1. monoclinic hafnium(IV) oxide, Ta in an interstitial position, net spin moment: 0 μB for charge +1, 1 μB for charge 0: HISS mass-weighted displacement ΔQ between the charge states (+1/0) 5.98 amu^½ Å, largest displacement of an atom between the charge states (+1/0) 0.47 Å
2. diamond cubic elemental silicon (Fd-3m), substitutional Nb, net spin moment: 0 μB for charge +1, 1 μB for charge 0: r2SCAN mass-weighted displacement ΔQ between the charge states (+1/0) 9.54 amu^½ Å, largest displacement of an atom between the charge states (+1/0) 0.86 Å
3. wurtzite gallium mononitride (P63mc), Pd substitutional on Ga, net spin moment: 3 μB for charge 0, 2 μB for charge -1: HSE06 mass-weighted displacement ΔQ between the charge states (0/-1) 1.25 amu^½ Å, largest displacement of an atom between the charge states (0/-1) 0.17 Å
4. beta-trisilicon tetranitride (P63/m), Ag substitutional on Si, net spin moment: 3 μB for charge 0, 2 μB for charge -1: DD-r2SCAN mass-weighted displacement ΔQ between the charge states (0/-1) 0.97 amu^½ Å, largest displacement of an atom between the charge states (0/-1) 0.08 Å
5. 4H-carborundum (P63mc), Hg substitutional on Si, hexagonal Si site, spin moment 3 μB in charge state +1 and 2 μB in charge state 0: HISS mass-weighted displacement ΔQ between the charge states (+1/0) 1.21 amu^½ Å, largest displacement of an atom between the charge states (+1/0) 0.07 Å
6. alpha-quartz silicon(IV) oxide, pair made of H in an interstitial position and a Mg substitutional on Si, total magnetic moment 0 μB for q = +1 and 1 μB for q = 0, metastable configuration at q = +1: HISS (remark: it has rearranged away from the named sites) mass-weighted displacement ΔQ between the charge states (+1/0) 11.36 amu^½ Å, largest displacement of an atom between the charge states (+1/0) 1.24 Å